DFT results

Within DFT (r2SCAN), CoNi3Al3 (110) (Imm2) (film 10.5 angstroms in thickness) is found to have a mean distance to the nearest neighbour of 2.410 Å, a distance between the film's outermost nuclei of 8.927 Å and a shortest distance between two atoms of 2.340 Å.
The (10-10) surface of Cu5Si (P-62m) (7.6 Å film) was studied in DFT (r2SCAN), where its mean distance to the nearest neighbour equals 2.419 Å, its distance between the film's outermost nuclei equals 6.178 Å and its shortest distance between two atoms equals 2.375 Å.